{"compound": "ordered In0.5Al0.5Sb(11-20) surface", "space_group": "P3m1", "system": "slab thickness = 8.9 Å", "method": "HSE06@PBE", "EA [eV]": 3.62}
{"compound": "CaF2", "system": "film with its surfaces parallel to the (010) planes, t ≈ 8 Å, outermost F atoms replaced with Br", "method": "LDA", "EA [eV]": 4.08}
{"compound": "ordered Cd0.5Zn0.5Se(11-20) surface", "space_group": "P3m1", "system": "slab thickness = 8.1 Å", "method": "LDA", "EA [eV]": 4.26}
{"compound": "CsRbSnF6(11-20) surface", "space_group": "P3m1", "system": "slab thickness = 9.3 Å", "method": "revPBE", "EA [eV]": 2.87}
{"compound": "GaAl5N6", "space_group": "P31m", "system": "(10-10) surface, 14.1 Å film", "method": "HSE06@PBE", "EA [eV]": 2.52}
{"compound": "Bi2Sb2SeTe5", "space_group": "Cm", "system": "nanosheet, 2 monolayers", "method": "LDA", "remark": "doubtful", "EA [eV]": 4.66}
{"compound": "HfSSe", "space_group": "C2/m", "system": "nanosheet, 2 monolayers", "method": "optB88-vdW", "EA [eV]": 5.27}
{"compound": "MgCoO2(100) surface", "space_group": "Pmn2_1", "system": "slab thickness = 6.6 Å", "method": "GGA-PBE", "remark": "not the ground state", "EA [eV]": 3.80}
{"compound": "corundum-type Ga2O3(10-11) surface", "system": "slab thickness = 8.3 Å", "method": "GGA-PBE", "EA [eV]": 5.31, "experiment": "Ga2O3 (β): electron affinity 4 eV (bulk)"}
{"compound": "ZnO(100) surface", "space_group": "P4_2/mnm", "system": "slab thickness = 11.2 Å", "method": "GGA-PBE", "EA [eV]": 4.70, "experiment": "ZnO (P63mc): electron affinity 4.2 eV (approximate)"}
{"compound": "ordered AlAs0.5Sb0.5(11-20) surface", "space_group": "R3m", "system": "slab thickness = 6.3 Å", "method": "GGA-PBEsol", "EA [eV]": 5.02}
{"compound": "InTe", "space_group": "P63/mmc", "system": "sheet, 3 layers", "method": "HSE", "EA [eV]": 3.95}